DFT results

Formula; Functional; Electron drift velocity under breakdown conditions [10⁷ cm/s]
20 µm of 3C-AlGaN2, doped to 4e15 cm⁻³; PBE electron-phonon scattering with PBE bands corrected to HSE06, in an energy-diffusion equation; 0.988
10 µm of 3C-C, doped to 2e15 cm⁻³; PBE electron-phonon scattering with PBE bands corrected to HSE06, in an energy-diffusion equation; 1.79